## SiO2 [Cc], +1.5% biaxial strain in the (001) plane, other dimensions held
r²SCAN results
remark: doubtful
hole mass (harmonic mean over directions): 2.115 m_e

## ordered CdSe₀.₁₂₅Te₀.₈₇₅ [Pmm2, #25], same cell size and shape as Hg₈SeTe₇
r²SCAN results
hole mass (harmonic mean over directions): 0.239 m_e

## PdGeS₂Se [C2/m, #12], biaxial ε∥ = +1.5%, (010) plane
rev-vdW-DF2 results
hole mass (harmonic mean over directions): 1.239 m_e
energy relative to the unstrained cell: 0.965 meV/atom
mean in-plane stress, positive in tension: 0.541 GPa

## Ti4Co3IrBi4 [P-43m]
r²SCAN results
hole mass (harmonic mean over directions): 0.568 m_e
median energy of the optical transitions: 2.731 eV

## Ge₅Si₂ [R3m, #160], pressure: 4.5 GPa
r²SCAN results
hole mass (harmonic mean over directions): 0.128 m_e

## CsB₃S₅ [P1, #1], ε_[100] = +1.5%, uniaxial
optB88-vdW results
remark: doubtful
hole mass (harmonic mean over directions): 2.140 m_e

## AgNaIn₂Te₄ [I4̄2m, #121]
MS2 results
hole mass (harmonic mean over directions): 0.275 m_e

## CsBiF4 [C2]
r²SCAN results
remark: doubtful
hole mass (harmonic mean over directions): 2.412 m_e